Simulation summary

Formula; Space group; Case; Method; Result
CaHOF; Pmn21, #31; (100) facet, 10.6-Å-thick slab; LDA; ionization potential (IP) 5.89 eV
CsRbZn2P2; P-3m1, #164; (11-20) facet, 4.1-Å-thick slab; GGA-PBEsol; calculated band gap E_g 1.32 eV
VMoAs4; Cm, #8; substitutional tin impurity at the arsenic site (next to 3 As, 2 Mo and 1 V), 1 of 24 replaced; PET-MAD-S 1.6 (machine-learned potential); substitution energy E_sub 0.96 eV
Hf3VN; Cmcm; -; r²SCAN; heat of formation -0.70 eV atom⁻¹